{"compound": "Mg6 S2 Se1 Te3", "space_group": "P31m", "system": "+1% biaxial strain in (0001), no Poisson relaxation", "method": "DFT-r2SCAN", "remark": "doubtful", "harmonic mean of the directional hole effective masses [mₑ]": 0.524}
{"compound": "Mo1 Nb2 O8", "space_group": "Cmm2", "system": "uniaxially strained by -2.4% along [010]", "method": "PET-MAD-S 1.6 (machine-learned potential)", "average volume per atom [Å^3/atom]": 13.9}
{"compound": "As7 B3 Ga4", "space_group": "R3m", "method": "PET-OMAD-S+D3(BJ) (machine-learned potential)", "frequency of the lowest Γ-point optical mode (negative values denote imaginary frequencies) [cm^-1]": 37.27}
{"compound": "Cs2 F2 I4 Re1", "space_group": "I4/mmm", "method": "BEEF-vdW", "average volume per atom [Å^3/atom]": 42.0}
{"compound": "TaRu2Al2Ge", "space_group": "I4/mmm", "method": "PET-OMat-S (machine-learned potential)", "frequency of the lowest Γ-point optical mode (negative values denote imaginary frequencies) [cm^-1]": 70.27}
{"compound": "Ag6 Hf3 Ti1 Zr2", "space_group": "Cmm2", "method": "DFT-PBEsol", "electronic density of states near the Fermi level (within about 0.4 eV) [states/eV per atom]": 0.543}
{"compound": "PdNb2Se6", "space_group": "C2/m", "method": "HSE06+D3(BJ)", "computed bandgap [eV]": 0.00}
{"compound": "Cu1 O6 Ta1 V1", "space_group": "P-1", "system": "P-1 ordering, 67% unlike pairs", "method": "DFT-HSE06", "remark": "not the ground state", "computed bandgap [eV]": 2.97}
{"compound": "C16H11IO", "space_group": "P1", "method": "HSE06+D3", "computed bandgap [eV]": 3.03}
{"compound": "OsP", "space_group": "Pnma", "method": "DFT-r2SCAN", "electronic density of states near the Fermi level (within about 0.4 eV) [states/eV per atom]": 0.594}
{"compound": "Hg2 Rb1 Sc1 Te4", "space_group": "I222", "method": "DFT-HSE06", "electron band mass [mₑ]": 0.52}
{"compound": "Cd8 S3 Se1 Te4", "space_group": "Pm", "system": "2 GPa", "method": "Stillinger-Weber (force field)", "average volume per atom [Å^3/atom]": 28.4}